Computed values

PBEsol on HSE06 geometries predicts that an O vacancy (charge +2; 0.2 Å into the amorphous InGa3Zn2O8 from the interface; nearest its centre are O at 1.9 Å, O at 2.2 Å and Al at 2.2 Å) in a stack of Al2O3 on InGa3Zn2O8 (both amorphous) (remark: atoms' shifts narrowly missed their lab check; one small model of the interface; includes a wider rearrangement of the stack) has an initial-state O 1s binding energy shift due to the defect, for a single atom 2.6 Å from the defect centre of 0.16 eV, an initial-state Zn 2p binding energy shift due to the defect, for a single atom 2.8 Å from the defect centre of 1.38 eV, an initial-state Al 2p binding energy shift due to the defect, for a single atom 2.9 Å from the defect centre of 0.09 eV, an initial-state O 1s binding energy shift due to the defect, for a single atom 2.9 Å from the defect centre of 0.35 eV, an initial-state O 1s binding energy shift due to the defect, for a single atom 3.1 Å from the defect centre of -0.22 eV and a defect-induced chemical shift of the oxygen 1s binding energy (initial state, one atom, lower-valued of 2 environments at 3.2 Å from the defect centre) of 0.15 eV. PBEsol on HSE06 geometries predicts that an O vacancy (charge 0; 5.2 Å into the amorphous SiO2 from the interface; nearest its centre are Si at 1.3 Å, Si at 1.4 Å and O at 2.2 Å) in a stack of SiO2 on Si3N4 (remark: atoms' shifts narrowly missed their lab check; one small model of the interface) has an initial-state O 1s binding energy shift due to the defect, for a single atom 2.7 Å from the defect centre of -0.05 eV, an initial-state Si 2p binding energy shift due to the defect, for a single atom 3.2 Å from the defect centre of -0.02 eV, an initial-state O 1s binding energy shift due to the defect, for a single atom 3.3 Å from the defect centre of -0.09 eV, a defect-induced chemical shift of the silicon 2p binding energy (initial state, one atom, lower-valued of 2 environments at 3.7 Å from the defect centre) of -0.02 eV, a change in Si 2p binding energy on introducing the defect (initial-state model, 2-atom average for the higher-valued of 2 kinds of site 3.7 Å from the defect centre) of 0.08 eV and an initial-state O 1s binding energy shift due to the defect, for a single atom 3.9 Å from the defect centre of -0.01 eV. PBEsol on HSE06 geometries predicts that interstitial H (charge -1; 1.0 Å into the amorphous GeO2 from the interface; nearest its centre are H at 0.0 Å, O at 1.0 Å and Ge at 2.0 Å) in a stack of GeO2/Ge(001) stack (remark: atoms' shifts narrowly missed their lab check; one small model of the interface; includes a wider rearrangement of the stack; atoms move off their sites; the H stays a proton, with its electrons on the stack's own atoms) has an initial-state O 1s core-electron binding energy shift (ΔCEBE) induced by the defect on one atom lying 3.0 Å from its centre, the 2nd of 3 classes at that radius from highest to lowest value of -0.36 eV, an initial-state O 1s core-level shift (CLS) in binding energy due to the defect for a single atom at 3.0 Å from its centre (highest in value of 3 inequivalent sites there) of -0.29 eV, an initial-state O 1s binding energy shift due to the defect, for a single atom 3.2 Å from the defect centre of 0.06 eV, an initial-state O 1s binding energy shift due to the defect, for a single atom 3.3 Å from the defect centre of -0.16 eV, an initial-state O 1s binding energy shift due to the defect, for a single atom 3.4 Å from the defect centre of -0.02 eV and an initial-state Ge 2p binding energy shift due to the defect, for a single atom 3.5 Å from the defect centre of -0.39 eV. PBEsol on HSE06 geometries gives an O vacancy (charge 0; 3.0 Å into the amorphous SiO2 from the interface; nearest its centre are Si at 1.4 Å, Si at 1.4 Å and O at 2.3 Å) in a stack of orthorhombic-phase (100) Hf0.5Zr0.5O2 on top of a-SiO2 (remark: atoms' shifts narrowly missed their lab check; one small model of the interface; the alloy is an ordered stand-in) an initial-state O 1s binding energy shift due to the defect, for a single atom 2.7 Å from the defect centre of -0.16 eV, an initial-state Si 2p binding energy shift due to the defect, for a single atom 3.1 Å from the defect centre of 0.08 eV, an initial-state O 1s binding energy shift due to the defect, for a single atom 3.1 Å from the defect centre of 0.00 eV, an initial-state O 1s binding energy shift due to the defect, for a single atom 3.3 Å from the defect centre of 0.00 eV, a defect-induced ΔEB(O 1s) (initial state, averaged over 3 atoms 3.4 Å from the defect center) of 0.01 eV and an initial-state Si 2p binding energy shift due to the defect, for a single atom 3.4 Å from the defect centre of -0.02 eV. PBEsol on r2SCAN geometries predicts that F on O's site (1.8 Å into the amorphous Al2O3 from the electrode's outer plane; nearest its centre are F at 0.0 Å, Al at 1.8 Å and W at 2.1 Å) in a stack of amorphous Al2O3 layer between (110)-oriented tungsten electrodes with an additional 6.2 oxygen atoms per square nanometre (remark: atoms' shifts narrowly missed their lab check; one small model of the interface; the stack has a lower, rebuilt form; includes a wider rearrangement of the stack; atoms move off their sites) has an initial-state O 1s binding energy shift due to the defect, for a single atom 3.3 Å from the defect centre of -0.05 eV, an initial-state Al 2p binding energy shift due to the defect, for a single atom 3.3 Å from the defect centre of 0.26 eV, a defect-induced chemical shift of the tungsten 4f binding energy (initial state, one atom, lower-valued of 2 environments at 3.5 Å from the defect centre) of 0.09 eV and a defect-induced initial-state W 4f binding-energy shift for one atom 3.5 Å from the defect center (higher-valued of 2 site types at that distance) of 0.17 eV. PBEsol on HSE06 geometries predicts that an O vacancy with added H (charge +3; 1.6 Å into the amorphous Al2O3 from the interface; nearest its centre are H at 0.0 Å, O at 1.0 Å and O at 1.7 Å) in a stack of amorphous-Al2O3/β-Ga2O3(-201) stack (remark: atoms' shifts narrowly missed their lab check; one small model of the interface; the glass has partly ordered; includes a wider rearrangement of the stack; atoms move off their sites; the passivant doesn't stay bonded at the defect) has a defect-induced chemical shift of the oxygen 1s binding energy (initial state, one atom, lower-valued of 2 environments at 2.9 Å from the defect centre) of 0.28 eV, a defect-induced initial-state O 1s binding-energy shift for one atom 2.9 Å from the defect center (higher-valued of 2 site types at that distance) of 0.85 eV, an initial-state O 1s binding energy shift due to the defect, for a single atom 3.0 Å from the defect centre of 0.25 eV, an initial-state Al 2p binding energy shift due to the defect, for a single atom 3.1 Å from the defect centre of 0.21 eV, an initial-state Al 2p binding energy shift due to the defect, for a single atom 3.3 Å from the defect centre of 0.88 eV and an initial-state O 1s binding energy shift due to the defect, for a single atom 3.3 Å from the defect centre of 0.61 eV. PBEsol on HSE06 geometries predicts that an O vacancy with added 2 H (charge +4; 6.8 Å into the amorphous In3GaZn2O8 from the interface; nearest its centre are O at 1.4 Å, In at 2.0 Å and In at 2.0 Å) in a stack of Al2O3 on In3GaZn2O8 (both amorphous) (remark: atoms' shifts narrowly missed their lab check; one small model of the interface; includes a wider rearrangement of the stack; an unsure alignment; the passivant doesn't stay bonded at the defect; the defect has rebonded away from its first site) has an initial-state O 1s binding energy shift due to the defect, for a single atom 1.4 Å from the defect centre of 1.70 eV, a defect-induced chemical shift of the indium 3d binding energy (initial state, one atom, lower-valued of 2 environments at 2.0 Å from the defect centre) of 0.89 eV, a defect-induced initial-state In 3d binding-energy shift for one atom 2.0 Å from the defect center (higher-valued of 2 site types at that distance) of 0.99 eV, an initial-state O 1s binding energy shift due to the defect, for a single atom 2.1 Å from the defect centre of 1.04 eV, an initial-state O 1s binding energy shift due to the defect, for a single atom 2.4 Å from the defect centre of 1.91 eV and an initial-state In 3d binding energy shift due to the defect, for a single atom 2.5 Å from the defect centre of 1.19 eV. PBEsol on HSE06 geometries predicts that W on In's site with added H (charge +4; 4.5 Å into the amorphous In3GaZn2O8 from the interface; nearest its centre are O at 1.3 Å, W at 1.5 Å and H at 1.5 Å) in a stack of HfO2 on In3GaZn2O8 (both amorphous) (remark: atoms' shifts narrowly missed their lab check; one small model of the interface; includes a wider rearrangement of the stack) has an initial-state O 1s binding energy shift due to the defect, for a single atom 1.3 Å from the defect centre of 1.17 eV, an initial-state O 1s binding energy shift due to the defect, for a single atom 1.7 Å from the defect centre of 1.66 eV, an initial-state O 1s binding energy shift due to the defect, for a single atom 2.0 Å from the defect centre of 1.76 eV, an initial-state O 1s binding energy shift due to the defect, for a single atom 2.2 Å from the defect centre of 0.71 eV, an initial-state O 1s binding energy shift due to the defect, for a single atom 2.5 Å from the defect centre of 1.40 eV and an initial-state Zn 2p binding energy shift due to the defect, for a single atom 2.6 Å from the defect centre of 1.22 eV. PBEsol on HSE06 geometries predicts that interstitial H (charge +1; 4.1 Å into the amorphous ZrO2 from the interface; nearest its centre are H at 0.0 Å, O at 1.0 Å and O at 2.3 Å) in a stack of ZrO2 on Al2O3 (both amorphous) (remark: atoms' shifts narrowly missed their lab check; one small model of the interface) has a defect-induced initial-state O 1s binding-energy shift for one atom 3.4 Å from the defect center (higher-valued of 2 site types at that distance) of 0.13 eV, an initial-state O 1s binding energy shift due to the defect, for a single atom 3.5 Å from the defect centre of 0.20 eV and an initial-state Zr 3d binding energy shift due to the defect, for a single atom 3.6 Å from the defect centre of 0.12 eV.